Within r2SCAN+U and HSE06, FeIn₂AlO₆ (space group R3, No. 146) is found to have a position of the strongest infrared absorption band of 480 1/cm, an IR intensity of the most intense mode of 2160 km/mol, a total infrared intensity of 8464 km/mol and an ωLO,max of 701 1/cm.

orthorhombic Zr₂WO₄(PO₄)₂ was studied in r2SCAN, where its position of the strongest infrared absorption band equals 1017 1/cm, its IR intensity of the most intense mode equals 3571 km/mol, its total infrared intensity equals 21833 km/mol and its ωLO,max equals 1217 1/cm.

Ba₂SnSe₃F₂ (space group Pnma, No. 62) was studied in r2SCAN+rVV10 and r2SCAN, where its position of the strongest infrared absorption band equals 230 1/cm, its IR intensity of the most intense mode equals 685 km/mol, its total infrared intensity equals 1877 km/mol and its ωLO,max equals 319 1/cm.

Within r2SCAN+rVV10 and r2SCAN, C₃H₁₁NO₇P₂Zn (space group P1̄, No. 2) is found to have a position of the strongest infrared absorption band of 2134 1/cm, an IR intensity of the most intense mode of 5555 km/mol, a total infrared intensity of 19652 km/mol and an ωLO,max of 3252 1/cm.

Within r2SCAN+U and HSE06, Sc₂VMoO₆ (space group R3, No. 146) is found to have a position of the strongest infrared absorption band of 439 1/cm, an IR intensity of the most intense mode of 3987 km/mol, a total infrared intensity of 10501 km/mol and an ωLO,max of 705 1/cm.

Within r2SCAN+rVV10 and r2SCAN, C₂H₃AgN₄ (space group C2/c, No. 15) is found to have a position of the strongest infrared absorption band of 1388 1/cm, an IR intensity of the most intense mode of 71.2 km/mol, a total infrared intensity of 508 km/mol and an ωLO,max of 3126 1/cm.

Within r2SCAN+rVV10 and r2SCAN, InS (space group P6̄m2, No. 187) is found to have a position of the strongest infrared absorption band of 256 1/cm, an IR intensity of the most intense mode of 441 km/mol, a total infrared intensity of 521 km/mol and an ωLO,max of 316 1/cm.

NaIO₃ (space group Pnma, No. 62) was studied in r2SCAN, where its position of the strongest infrared absorption band equals 737 1/cm, its IR intensity of the most intense mode equals 507 km/mol, its total infrared intensity equals 1806 km/mol and its ωLO,max equals 831 1/cm.